DFT results

4H-silicon carbide, F-vacancy pair (F_C–V_Si), 4H polytype, charge 0, spin 1/2, on the hexagonal site of C and the quasi-cubic site of Si, about C1 symmetry, nucleus: C with 4 Si at 1.87 to 1.90 Å, 2.93 Å from the atom with the most spin by hybrid DFT (HSE06) => A_iso(¹³C) 15.4 MHz, dipolar ¹³C hyperfine coupling constant T (A∥ = a_iso + 2T) 3.12 MHz, Voronoi spin population of the atom 0.028 electrons, l = 0 projected spin population in the atom's PAW sphere 0.003 electrons, p-orbital spin population in the atom's PAW sphere 0.016 electrons